formula & space group & system & functional & remark & result \\
\hline
PdTeSe & P21/c & +1.6% uniaxial strain along [010], other dimensions held & LDA & - & D(E) averaged from about 0.4 eV below to about 0.4 eV above EF 0.526 states/eV per atom \\
WMnAl & I4mm & - & MACE-MPA-0 (machine-learned potential) & - & E_f -0.17 eV per atom \\
Mo₃Rh & #194 & - & PBEsol & - & V/N 14.9 Å3/atom \\
BaPdTe & #109 & - & r2SCAN & without LO-TO splitting & highest optical phonon frequency at Γ 153 1/cm \\